Computed values

Crystal; Space group; Case; Functional; Remark; Result
hafnium chromium silicide HfCrSi; No. 62; (010) face, 3.4 Å thick layer; r2SCAN+rVV10; -; work function 4.03 eV
manganese germanide Mn2Ge; No. 194; (10-10) face, 10.7 Å thick layer; r2SCAN; -; "density of states within about 0.2 eV of the Fermi level 0.572 states/eV per atom; spin polarisation near the Fermi level -3.51 %; largest spin moment on one atom 3.850 μB"
Zn4Ge4SiAs7; No. 1; short dopant–dopant distance; HSE06; -; "theoretical widest gap near the Fermi level 0.719 eV; theoretical gap between filled and empty levels 0.000 eV"
platinum copper antimonide Pt6Cu5Sb; No. 71; -; HSE03; -; density of states within about 0.4 eV of the Fermi level 0.307 states/eV per atom
zirconium telluride Zr3Te; No. 123; -; PBEsol; -; bulk modulus 109 GPa
intermetallic MnFe4PdNi4; No. 99; Mo(Fe) (site 1 of 4), x_Mo = 12.5%; PBEsol; -; "density of states within about 0.4 eV of the Fermi level 1.022 states/eV per atom; spin polarisation near the Fermi level -11.62 %; net spin moment of the cell 26.36 μB; largest spin moment on one atom 2.722 μB"
PtPd2Te3Se3; R3; sheet, 2 layers; rVV10; -; cleavage energy 0.81 J/m2
1T-NbS2; -; -; HSE06+D3(BJ); -; density of states within about 0.4 eV of the Fermi level 0.401 states/eV per atom
barium silver gold arsenide Ba2AgAuAs2; No. 187; neutral V(Ag), vs. pure elements, 24 atoms/cell; r2SCAN-L; doubtful: it includes the strain energy of another functional's geometry; formation energy 0.50 eV
Pt9Zn2Sn; P4/mmm; Ni substituting for Pt (site 1 of 4), 1 in 18; TM; -; density of states within about 0.4 eV of the Fermi level 0.724 states/eV per atom
zinc tin tungsten oxide ZnSnWO6; No. 163; -; PBEsol; -; formation energy -1.83 eV/atom
lead niobium oxide PbNbO3; No. 221; neutral V(O), periodic cell with 40 atoms; r2SCAN; -; density of states within about 0.4 eV of the Fermi level 0.282 states/eV per atom
ordered Mg0.5Zn0.5Se; No. 6; -; PBEsol; -; electron effective mass 0.14 m_e
ZnAl2O4 spinel; Fd-3m; Cd substituting for Al, 1 in 16; HSE06; -; "theoretical widest gap near the Fermi level 4.523 eV; theoretical gap between filled and empty levels 0.354 eV; net spin moment of the cell 1 μB; largest spin moment on one atom 0.120 μB"
silver zinc gallium telluride AgZnGaTe3; No. 8; -; PBEsol; -; theoretical gap between filled and empty levels 0.088 eV
K2NaZnF6; I4/m; Rb replacing K, 1 in 6; HSE06; doubtful: the cell isn't fully relaxed; density of states within about 0.4 eV of the Fermi level 0.485 states/eV per atom